Computed values

r²SCAN+rVV10 shifted to the HSE06 gap predicts that Cs2SrBrCl3 in Immm has a long-wavelength limit of the optical refractive index n_∞ of 1.59, an ε_inf of 2.53, a n(589 nm) of 1.61, a long-wavelength refractive-index anisotropy of 0.009, a birefringence at a wavelength of 589 nm of 0.010 and an Abbe coefficient of 44.
r²SCAN gives the 121Sb Mössbauer spectrum of Ti5VSb2 in P-4m2 an isomer shift at Sb nuclei (InSb standard) of 3.04 mm/s, a quadrupole coupling eQV_zz at the Sb site of 1.37 mm/s, a Sb-site V_zz of -3.13 ×10²¹ V/m² and an EFG asymmetry parameter η at the Sb site of 0.18.
r²SCAN gives Hf4RuZn3 in P4/mmm a CIELAB lightness L* of 79, a color coordinate a* of 2, a CIELAB b* of 2 and a colour coordinate C* (CIELAB) of 4.
r²SCAN predicts that PdAg2Zn3 in Cmmm has an avg. Im ε_inter for λ from 800 to 2500 nm of 6.5.
r²SCAN predicts that Zr4BiSbAs2 in P-6m2 has a bulk modulus K of 110 GPa.
r²SCAN+rVV10 shifted to the HSE06 gap predicts that CsRbHCl in R3m has a real part of the refractive index at 589 nm with the electric field perpendicular to c of 1.63 and an index of refraction along c at a wavelength of 589 nm of 1.64.
r²SCAN+rVV10 gives C7H3NF2 in P-1 a number of electrons in occupied 2p states per F atom of 5.3 and an occupied F 2p band centre relative to the VBM of -5.67 eV.
r²SCAN gives Hf2Mn2Ga in P4/mbm a number of electrons in occupied 4p states per Ga atom of 2.6 and an occupied Ga 4p band center relative to the Fermi level of -2.86 eV.
r²SCAN+rVV10 predicts that SrCa2Br6 in C2/m has an average Bader charge of Sr of 1.58 e, an average Bader charge of Ca of 1.57 e and an average Bader charge of Br of -0.79 e.
r²SCAN gives Ag3TeS3 in P21/m a number of electrons in occupied 3p states per S atom of 4.7 and an occupied S 3p band center relative to the Fermi level of -3.67 eV.
r²SCAN predicts that BaPm2PdO5 in P4/mbm has an electron effective mass m* of 3.40 m₀.
r²SCAN with spin–orbit coupling predicts that C8H17ClF2N3O2P in P-1 has an energy separation of the spin-split valence bands of 0.00 meV, a linear-in-k valence-band spin-splitting parameter of 0.00 eV Å, a magnitude of the conduction-band spin splitting of 0.00 meV and a spin-splitting parameter α of the conduction band of 0.00 eV Å.
r²SCAN predicts that Zn2SnSiP4 in I-4 has a second-order elastic constant C11 of 128 GPa, a second-order elastic constant C12 of 57.4 GPa, a second-order elastic constant C13 of 60.7 GPa, a second-order elastic constant C33 of 128 GPa, a second-order elastic constant C44 of 65.1 GPa and a second-order elastic constant C66 of 63.3 GPa.
r²SCAN gives Tm2CuB4O10 in P21/c an effective density of states for holes at T = 300 K of 1.2e+21 cm⁻³, an energy offset ΔE to the next same-spin valence band of 0.00 eV and a ΔE to VB top of opposite spin of 0.35 eV.
r²SCAN+rVV10 predicts that PuCl2F2 in Cmmm has an E_form of -2.9 eV per atom.
r²SCAN+rVV10 gives AlSbSeCl4 in I-4 an E_form of -1.3 eV per atom.
r²SCAN gives Co4Ir in I4/m a bare conduction-electron plasma energy E_p of 6.17 eV, a lowest principal unscreened plasma frequency of 6.09 eV, a Q_LSP (−ε′/ε″) at 633 nm of 0.24, a total solar absorptance of an opaque surface of 32 %, a T_lum (film thickness 10 nm) of 17 % and an avg. Im ε_inter for λ from 800 to 2500 nm of 42.
r²SCAN gives Ra2AlAmO5 in P21 a nearest-neighbour Al–O distance of 1.76 angstrom, a nearest-neighbour Am–O distance of 2.21 angstrom and a nearest-neighbour Ra–O distance of 2.71 angstrom.
r²SCAN predicts that warwickite MgScO(BO3) has an electron DOS mass m_de of 4.0 m₀, a conduction-band effective DOS at 300 K of 2e+20 cm⁻³, a spacing of the two lowest CBs of 0.00 eV, an effective mass of holes of 3.8 m₀, a m_h* (DOS) of 6.1 m₀ and an effective density of states for holes at T = 300 K of 3.8e+20 cm⁻³.
r²SCAN predicts that Ni12Sn3As in P4/mmm has a R at λ = 450 nm of 50 %, a R at λ = 550 nm of 63 %, a R at λ = 633 nm of 69 % and a R at λ = 650 nm of 70 %.
r²SCAN gives Zr3Pd2Zn7 in R-3m a density of states at the Fermi level of 0.54 per eV per atom.
r²SCAN gives TiVGeC in P-3m1 a bulk modulus K of 183 GPa.
r²SCAN predicts that Rb2(HF)(BF4)F in Cm has an effective hole mass along a direction 3° from the a axis of 15 m₀ and a hole effective mass along b of 16 m₀.
r²SCAN shifted to the HSE06 gap gives Cs2NaSc3F12 in R-3m a real part of the refractive index at 589 nm with the electric field perpendicular to c of 1.43 and an index of refraction along c at a wavelength of 589 nm of 1.48.